Simulation summary

crystal & space group & system & method & remark & result \\
\hline
aqueous reaction of H$_3$PO$_4$ with Ti(OH)$_3$-NHTi(OH)$_3$ (a model cluster for the oxidised surface of titanium nitride) that breaks the Ti–N bond & - & explicit solvation by 3 further H2O, 1 mol dm⁻³ etchant, mechanism in which the metal first coordinates the new ligand & B3LYP-D4/C-PCM & this method missed its lab check; the metal has fewer neighbors than in many solids, so may react far more easily than its film; the metal may hold too few waters; ωB97M-V's barriers on metals are below measured ones; forms with a further bridge, which can be much lower, were left out & Gibbs free energy increase at 25 °C between the two points that define the ωB97M-V barrier 28.6 kJ/mol \\
pre-fluorinated monoclinic ZrO$_2$($\bar{1}$11) (rearranged, F-bearing) that has lost 2.3 O/nm² and gained 2 F in place of each lost atom & - & simulation cell with a 1.33 nm² cross-section parallel to the surface & r2SCAN+rVV10 & a rebuilt layer, which a real surface needn't reach & initial mean Bader charge of surface Zr later bonded to 1 added F 2.73 e; mean net atomic charge (Bader) after modification, surface Zr with 1 added F neighbors 2.74 e; mean bond distance ⟨r⟩ before surface treatment for the surviving backbonds to F and O of a surface Zr atom to which the treatment attaches 1 new F 2.179 Å; modified-surface average length of uncleaved back bonds to fluorine and oxygen, for surface zirconium bound to 1 of the introduced fluorine atoms 2.221 Å \\
cubic Mo$_3$Ir & Pm$\bar{3}$n & - & r2SCAN with spin–orbit coupling & not checked against measurements; the lattice has imaginary phonons at 295 K in one or more functionals & areal ballistic conductance for transport normal to the (001) plane 0.609 ×10¹⁵ S/m²; areal ballistic conductance for transport normal to the (110) plane 0.679 ×10¹⁵ S/m²; areal ballistic conductance for transport normal to the (111) plane 0.720 ×10¹⁵ S/m²; mean ballistic G/A, averaged over all planes 0.678 ×10¹⁵ S/m² \\
diffusion of indium atoms along the Σ9 coincidence-site-lattice symmetric tilt boundary (221)[1$\bar{1}$0] in fcc copper & - & - & r2SCAN meta-GGA & this method missed its lab check; may depend on the cell's width & energy barrier for migration along [11$\bar{4}$] of the pair formed by In on a Cu site and a Cu vacancy 1.29 eV; E$_m$^[11$\bar{4}$] (In interstitial/interstitialcy) 0.76 eV \\
a-In-Ga-O (cation ratio In:Ga = 1:5) & - & Ga atom (bonded to 4 O and 1 H; to 5 O without the defect; 1.75 Å from the defect) at an O vacancy holding one H (charge +1; as H on metal; the missing O was bonded to 3 Ga; nearest metals Ga at 1.8 Å, Ga at 1.8 Å, Ga at 2.2 Å, Ga at 3.5 Å and Ga at 3.9 Å) & HSE06 on r2SCAN geometries & such values missed their lab check; a learned potential made the glass & NQCC C_Q for Ga-71 -24.3 MHz \\
amorphous Al2O3 with 7.2 OH per nm² & - & reaction O-H* + MoO2Cl2 → O-MoO2Cl* + HCl at a full inhibitor layer of phenol (bound by phenol + OH* → C6H5O* + H2O; 3.6 per nm²), 1.11 nm² cell, gas at 10 Pa & transition-state theory on r2SCAN+rVV10 & not checked against measurements; an unconfirmed saddle; one patch of a glass that a learned potential made; the separated products may be too high; the slab has a lower form; with estimated vibrations & log10 of the net rate per site in s⁻¹ at 250 °C, ignoring competing reactions -4.0; log10 of the net rate per site in s⁻¹ at 400 °C, ignoring competing reactions -3.4; log10 of the net rate per site in s⁻¹ at 550 °C, ignoring competing reactions -2.9 \\
the gas-phase dissociative electron attachment e⁻ + SnMe2Cl2 → SnMe2Cl + Cl⁻ & - & - & ωB97M-V//ωB97X-D3(BJ) & not checked against measurements & reaction threshold energy from thermochemistry at 0 K 0.47 eV \\
gas-phase dissociative electron attachment e⁻ + Hf(OMe)4(NHMe2) → Hf(OMe)3(NHMe2)⁻ + OCH3 & - & - & ωB97M-V//ωB97X-D3(BJ) & not checked against measurements & reaction threshold energy from thermochemistry at 0 K 5.22 eV \\